Calculated properties

compound	space group	system	measured	method	calculated E<sub>g</sub> [eV]
BaV<sub>2</sub>O<sub>6</sub> (barium metavanadate)	C2/m	-	-	HSE06	4.6
Mo<sub>3</sub>Nb<sub>2</sub>Hf	Amm2	lattice fixed to that of TiNb<sub>2</sub>Mo<sub>3</sub>	-	HSE12s	0.0
half-Heusler NiYSb	-	(001)-plane biaxial strain: -1.2%	-	revTPSS	0.2
Y<sub>5</sub>C	C2/m	-	-	GGA-PBEsol	0.0
BeS (beryllium sulfide)	P4/nmm	lattice fixed to that of BeSe	unstrained BeS (F-43m): band gap = 5.5 eV	r2SCANh	4.7
Zr2PdGa	P4/mmm	-	-	HSE06	0.0
InAgSc	Pm	-	-	optB88-vdW	0.0
monoclinic indium tantalate	-	+6.75% shear, axes [100] and [010]	-	GGA-PBEsol	3.6
Y2Ga2AlAs5	R3m	-	-	HSE06	1.2
ordered Mg<sub>0.25</sub>Cd<sub>0.25</sub>Zn<sub>0.5</sub>	I4/mmm	-	-	HSE06	0.0
AlGa<sub>3</sub>N<sub>3</sub>P	R3m	(0001)-plane biaxial strain: -1%	-	M05	1.7
Zn<sub>5</sub>CdO<sub>6</sub>	P31m	-	-	LDA	0.5